DFT results

Crystal, Symmetry, Method, Remark, Result
RbKCdI4, "P21/m, #11", r²SCAN+rVV10, -, "electrons per atom (filled shells, Rb 4p) 6.0; band centre from the valence band top (filled shells, Rb 4p) -10.04 eV; electrons per atom (filled shells, K 3p) 6.0; band centre from the valence band top (filled shells, K 3p) -12.83 eV; electrons per atom (filled shells, Cd 4d) 10; band centre from the valence band top (filled shells, Cd 4d) -7.65 eV"
Ca2Ag4InAl3, "P-4m2, #115", r2SCAN meta-GGA, -, states at the Fermi level per eV per atom of its element (Ca 3d) 0.46; states at the Fermi level per eV per atom of its element (Ag 4d) 0.064; states at the Fermi level per eV per atom of its element (In 5s) 0.050; states at the Fermi level per eV per atom of its element (In 5p) 0.47; states at the Fermi level per eV per atom of its element (Al 3p) 0.63
Sc8Ni2Au, "C2/m, #12", r2SCAN meta-GGA, -, formation energy -0.28 eV per atom
Sc6Bi2SbSe3, "C2/m, #12", r2SCAN meta-GGA, "metallic, and in good metals electrons carry most of the heat", bulk over shear modulus 1.64; longitudinal sound speed 4.66 km/s; transverse sound speed 2.70 km/s; mean sound speed 3.00 km/s; Debye temperature 312 K; minimum lattice thermal conductivity 0.69 W/(m K)
Li3V2O4F2, P21/m, r²SCAN+U, -, mean electron effective mass 7.60 electron masses
RbK2Te3, "Cmcm, #63", r²SCAN+rVV10, -, formation energy -0.94 eV per atom
HfGeS3, "Pnma, #62", r²SCAN+rVV10, -, nearest neighbours (Ge–S) 2.43 Å; nearest neighbours (Hf–S) 2.51 Å
Sr2Ir2In3, "C2/m, #12", r2SCAN meta-GGA, -, permittivity at 633 nm (ε1) -2.5; permittivity at 633 nm (ε2) 12
MgHfPt2, "P4/mmm, #123", r2SCAN meta-GGA, -, volume 17.3 Å³ per atom
SrB6, Pm-3m, r2SCAN meta-GGA, -, mean Bader basin volume (Sr) 16.7 Å³; mean Bader basin volume (B) 9.5 Å³
NaEuB12, Fm-3m, r2SCAN meta-GGA, -, nearest neighbours (B–B) 1.66 Å; nearest neighbours (Eu–B) 3.05 Å; nearest neighbours (Na–B) 3.05 Å
C4H8N2O3, "P21, #4", r²SCAN+rVV10, -, elastic constant (C11) 67.2 GPa; elastic constant (C12) 15.8 GPa; elastic constant (C13) 18.6 GPa; elastic constant (C22) 28.7 GPa; elastic constant (C23) 15.1 GPa; elastic constant (C33) 98.4 GPa